Computed values

compound  case  theory  d(Si–Ge) at the TS (bond formed) [Å]  d(Si–H) at the TS (bond formed) [Å]  transition-state interatomic distance of the Ge–H bond broken in the reaction [Å]  lower bound on ν‡ (imaginary mode, absolute value) [cm⁻¹]
H-terminated Ge(111)  reaction SiCl2(g) + H* → SiHCl2* (insertion in a surface bond) at a surface Ge atom, surface cell area 1.25 nm²  r2SCAN+rVV10  2.46  1.65  1.92  348